r²SCAN+rVV10 predicts that Me2O adsorbed on α-cristobalite SiO2(101) with 4.9 single silanols per nm² (coverage 0.61 per nm², intact) has a shortest hydrogen bond (O-H···O, from the surface's H to the acceptor) of 1.68 Å and a largest change in C-O bond length on adsorption of 0.020 Å.